PBEsol predicts that strontium zirconium oxide (SrZrO$_3$) in Pnma, orthorhombic ((001)-plane biaxial strain: +0.75%) has a longest center-to-vertex distance in the O coordination polyhedron of 2.104 Å and an ε$_{zz}$ (z normal to the (001) plane) of -0.620 %.
PBEsol predicts that WIr3O8 in C2/m (+0.75% biaxial strain in the (100) plane) has a longest center-to-vertex distance in the O coordination polyhedron of 2.047 Å.